Computed values

[HSE] m-HfO2, Mg_Hf–Y_Hf, charge 0, spin 1/2, about C1 symmetry, nucleus: Mg with 6 O at 1.98 to 2.30 Å, part of the defect, 2.3 Å from the atom with the most spin: net spin within the atom's Voronoi cell = 0.001 electrons
[GGA-PBEsol] Q³ α-cristobalite SiO2(101) surface (4.9 SiOH nm⁻²), band of the O-H stretch of OH bonded to C and Hf (one mode per cell) at the reacting site after the step O-HfCl3* + glycol → O-HfCl2(OCH2CH2OH)* + HCl (earlier: HfCl4 binds at O-H and loses Cl as HCl), 1.6 nm² cell (remark: another conformer than in r2SCAN+rVV10; the product may have lower forms): d_avg of the bonds involved in the stretching mode = 0.975 angstrom